Calculated properties

Formula; Space group; Case; Functional; Remark; Result
SiMe4 adsorbed on amorphous Al2O3 with 7.2 OH per nm²; -; coverage 0.90 per nm², intact; r2SCAN+rVV10; "one small patch, and a learned potential made the glass; the surface is metastable, as it has a lower form"; "net atoms-in-molecules (Bader) charge on the adsorbate 0.02 e; adsorption-induced vacuum level shift -0.01 eV"
4H-SiC; P63mc; B on C's site next to B on C's site, 4H polytype, charge +1, spin 1/2, on the quasi-cubic site of C and the quasi-cubic site of C, about C1 symmetry, nucleus: Si with 2 C at 1.83 to 1.84 Å and 2 B at 1.97 to 1.98 Å, 1.98 Å from the atom with the most spin; r2SCAN on HSE06 geometries; "probably depends on the cell's size; the isotropic part lacks core polarization"; "isotropic hyperfine constant a(²⁹Si) 9.11 MHz; ²⁹Si anisotropic hyperfine parameter b (with A∥ = a + 2b) 2.05 MHz"